Simulation summary

Zr2OS3 in C2/m; DFT (r2SCAN); bandgap pressure coefficient α_P -37.4 meV/GPa; theoretical bandgap volume deformation potential α_V 2.23 eV; theoretical a_V (lowest direct gap) 2.84 eV; bulk modulus 59.7 GPa